Simulation summary

## KCoAsO4 (P63)
r2SCAN+U results
ρ_calc: 3.45 g/cm³
signed distance to the hull of all other phases (positive above): 35 meV atom⁻¹